r2SCAN+rVV10 run on Cu2CdSnTe3Se in Cm finished: formation enthalpy = -0.3 eV per atom